HSE06-D3(BJ)//r2SCAN+rVV10 run on methyl-terminated amorphous SiO2 with residual OH (2.8 Si-CH3 and 1.4 OH per nm²), a model of SiOCH, reaction O-H* + HfCp2Cl2 → O-Hf(C5H5)Cl2* + CpH (HfCp2Cl2 = dichlorobis(cyclopentadienyl)hafnium), 1.45 nm² of surface per supercell (remark: r2SCAN+rVV10 missed its lab check on barriers; a lower path may exist; one patch of a glass that a learned potential made; the slab may have a lower form) finished: reaction barrier from the adsorbed state = 1.33 eV, TS energy relative to separated reactants = 0.29 eV
HSE06-D3(BJ)//r2SCAN+rVV10 run on OH/H-terminated Si(100)-(2×1) (one of each per dimer, all OH on the same side of the dimer row), reaction O-H* + MoO2Cl2 → O-MoO2Cl* + HCl, 1.18 nm² of surface per supercell (remark: r2SCAN+rVV10 missed its lab check on barriers) finished: reaction barrier from the adsorbed state = 0.76 eV, TS energy relative to separated reactants = -0.29 eV
HSE06-D3(BJ)//r2SCAN+rVV10 run on Si(001)-(2×1):H, reaction Si3H8(g) + H* → Si2H5* + SiH4(g) (exchange with a surface group; the molecule's Si atom gives one of its own H atoms to the leaving group, and takes the surface's) at a surface Ge atom next to Ge, slab model with a 2.36 nm² lateral cell (remark: not checked against measurements) finished: energy barrier measured from the adsorbed state = 1.83 eV, transition state energy with respect to the isolated reactants = 1.16 eV, reverse barrier from the adsorbed products = 2.11 eV, overall kinetic barrier for reaction and desorption (largest cumulative climb between any state and a later one) = 1.83 eV
rev-vdW-DF2//r2SCAN+rVV10 run on a-Si3N4 with an areal density of 4.3 per nm² for NH2 and 4.3 per nm² for NH, reaction N-H* + SiPh(OMe)3 → N-SiPh(OMe)2* + MeOH (SiPh(OMe)3 = trimethoxy(phenyl)silane), 1.16 nm² of surface per supercell (remark: r2SCAN+rVV10 missed its lab check on barriers; its edge-sharing tetrahedra may be unusually reactive; one patch of a glass that a learned potential made; the adsorbed and transition states count from slightly different forms of the surface; the slab has a lower form) finished: reaction barrier from the adsorbed state = 1.30 eV
optB88-vdW//r2SCAN+rVV10 run on clean (111) facet of Cu, reaction SiPh(OMe)3 → C9H13O3Si* + H* (by C-H scission; SiPh(OMe)3 = trimethoxy(phenyl)silane), 1.48 nm² of surface per supercell (remark: r2SCAN+rVV10 missed its lab check on barriers) finished: reaction barrier from the adsorbed state = 1.33 eV, TS energy relative to separated reactants = 0.44 eV
RPBE//r2SCAN+rVV10 run on clean (0001) facet of Ru, reaction WF6 → WF5* + F*, 1.01 nm² of surface per supercell (remark: r2SCAN+rVV10 missed its lab check on barriers; a higher saddle may lie on the way) finished: reaction barrier from the adsorbed state = 0.20 eV, TS energy relative to separated reactants = 1.15 eV
rev-vdW-DF2//r2SCAN+rVV10 run on amorphous HfO2 with 6.7 OH per nm², reaction O-H* + MoOF4 → O-MoF4(OH)*, 1.19 nm² cell (remark: r2SCAN+rVV10 missed its lab check on barriers; a higher saddle may lie on the way; includes a rearrangement of the surface; one patch of a glass that a learned potential made; other bonds change too; the adsorbed molecule has a nearly broken bond; the saddle may be that of another motion) finished: reaction barrier from the adsorbed state = 1.38 eV
HSE06-D3(BJ)//r2SCAN+rVV10 run on amorphous Al2O3 with 7.2 OH/nm², reaction Mo(C6H6)2 → Mo(C6H6)* + C6H6 at a full inhibitor layer of bis(dimethylamino)dimethylsilane (bound by SiMe2(NMe2)2 + H* → SiC4H12N* + C2H7N; 1.8 per nm²), less one molecule per cell,, 1.11 nm² of surface per supercell (remark: not checked against measurements; from a constrained structure, not a true saddle; one patch of a glass that a learned potential made; the slab has a lower form; the true top may be higher) finished: reaction barrier from the adsorbed state = 1.10 eV
RPBE//r2SCAN+rVV10 run on 2×1 reconstruction of the clean Ge(001) surface, reaction Ge2H6(g) → Ge2H5* + H* (dissociative adsorption) at the two atoms of one dimer (bare Ge and bare Ge), slab model with a 2.56 nm² lateral cell (remark: r2SCAN+rVV10 missed its lab check on barriers) finished: energy barrier measured from the adsorbed state = 0.57 eV, transition state energy with respect to the isolated reactants = 0.76 eV, reverse barrier height E_b,rev = 1.65 eV, overall activation energy, largest rise from any state to a later one = 0.76 eV